DFT results

crystal & symmetry & system & functional & remark & energy of formation [eV] \\
\hline
In$_7$GaTe$_3$Se$_5$ & #156 & neutral vacant selenium site (VSe) (site 2 of 5), 48-atom cell, from the pure elements & r²SCAN+D3(BJ) & - & 2.87 \\
Pt$_5$Pd$_2$Zn & #12 & neutral vacant platinum site (VPt) (next to 4 Pd, 6 Pt and 2 Zn), 32-atom cell, from the pure elements & PBEsol & - & 1.69 \\
Sc$_4$SSe$_5$ & #12 & neutral vacant scandium site (VSc) (next to 1 S and 5 Se), 30-atom cell, from the pure elements & PBEsol & - & 5.52 \\
Pd3Bi2S2 & I213 & neutral Bi interstitial, 28-atom cell, from the pure elements & HSE06 & doubtful: it includes the strain energy of another functional's geometry & 2.82 \\
MgRuNiGa & #216 & neutral antisite magnesium on the gallium sublattice (MgGa), 32-atom cell, from the pure elements & OFR2 & doubtful: it includes the strain energy of another functional's geometry & 1.06 \\
ScTiCu$_4$GaAl & #123 & neutral vacant aluminum site (VAl), 32-atom cell, from the pure elements & PET-OMat-S (machine-learned potential) & - & 2.51 \\
ScTiCu$_4$Al$_2$ & #123 & neutral antisite copper on the aluminum sublattice (CuAl) (8-fold site), 32-atom cell, from the pure elements & r²SCAN & - & 1.02 \\
Pt$_5$Se$_7$Te$_3$ & #156 & neutral vacant platinum site (VPt) (site 1 of 5), 45-atom cell, from the pure elements & rev-vdW-DF2 & doubtful & 1.68 \\
Mg2Sc2Au2AgZn & P-4m2 & neutral Mg vacancy, 32-atom cell, from the pure elements & r²SCAN+SOC & doubtful: it includes the strain energy of another functional's geometry & 1.73 \\
Hf$_3$S$_5$Te & #157 & neutral fluorine interstitial defect ($\mathrm{F_{i}}$), 27-atom cell, from the pure elements & BEEF-vdW & doubtful: it includes the strain energy of another functional's geometry & -1.75 \\
Sn$_2$Ge$_3$Te$_5$ & #8 & neutral interstitial tellurium ($\mathrm{Te_{i}}$), 40-atom cell, from the pure elements & optB88-vdW & doubtful: it includes the strain energy of another functional's geometry & 3.20 \\
Hf$_2$PdNi$_3$Al$_2$ & #115 & neutral antisite palladium on the nickel sublattice (PdNi) (site 1 of 3), 32-atom cell, from the pure elements & PET-OMat-S (machine-learned potential) & - & -0.15 \\
Zr5Ti3N8 & P2/m & neutral Zr-on-Ti antisite (site 2 of 3), 32-atom cell, from the pure elements & r²SCAN & - & -0.01 \\
RuCu$_8$Al$_3$ & #156 & neutral vacant aluminum site (VAl) (next to 13 Cu and 1 Ru), 48-atom cell, from the pure elements & r²SCAN & - & 2.10 \\
KMnCl3 & I4/mcm & neutral Cl vacancy (2-fold site), 30-atom cell, from the pure elements & LDA & doubtful: it includes the strain energy of another functional's geometry & 4.22 \\
Zr3Co4Ge2Si2 & Immm & neutral Si vacancy, 33-atom cell, from the pure elements & HSE06 & doubtful: it includes the strain energy of another functional's geometry & 4.55 \\